Simulation summary

With one-shot HSE06 on r²SCAN+rVV10 orbitals and geometries, we obtain for an isolated slab with 8 metal-atom layers built from bulk P42/nmc ZrO₂ in the (100) orientation (indexed on a 3.6 × 3.6 × 5.2 Å cell, with 4 H2O taken up on each face per 37 Å² cell) (remark: not checked against measurements; some molecules are loosely bound and turn easily; sensitive to the arrangement of H; the k-mesh can miss a band edge) an energy from the valence band maximum to the vacuum level (average of both surfaces) of 8.14 eV, a mean of the top- and bottom-surface EAs of 2.21 eV and a calculated band gap Eg (counting any surface states) of 5.93 eV.